DFT results

At the PBEsol level, the band of the Si-O stretch of OH bonded to Si (mixed with the bend of OH bonded to Si; motion of the slab's own bonds; 3 modes per cell) at the reacting site before the step O-H* + Mo(NtBu)2(NMe2)2 → O-Mo(NtBu)2(NMe2)* + HNMe2 on α-cristobalite SiO2(101) with a single-silanol density of 4.9 nm⁻² (cell covering 1.6 square nanometres) (remark: such values missed their lab check in r2SCAN+rVV10) shows a harmonic freq. (intensity-weighted avg.) of 894 cm^-1.
According to r2SCAN, a C–Al defect pair (C_Si–Al_Si) in beta-trisilicon tetranitride (charge -1, Cs symmetry, local vibrational mode: the 2nd highest of 2, in a phonon gap) (remark: its lab check passed, but had no case like this) has a wave number within the harmonic approximation of 782 cm^-1 and a harmonic frequency with ¹³C substituted for ¹²C at the defect C atom of 775 cm^-1.
According to PBEsol at r²SCAN's lattice, an O–O defect pair (O_i–O_i) in diamond cubic elemental silicon (Fd-3m) (charge 0, Cs symmetry, local vibrational mode: the 2nd highest of 4, an asymmetric Si-O-Si stretch) has a harmonic frequency calculated in the 64-atom host supercell with one k-point of 941 cm^-1.
At the r2SCAN level, Si on Hf's site next to interstitial Cu in monoclinic HfO2 (P21/c) (charge +1, C1 symmetry, local vibrational mode: the only one, mainly a stretch of O-Si) (remark: its lab check passed, but had no case like this; the structure may be metastable in r2SCAN; may lie within the host's longitudinal optical band) shows a wave number within the harmonic approximation of 848 cm^-1 and an ω_harm (defect ²⁸Si → ³⁰Si) of 840 cm^-1.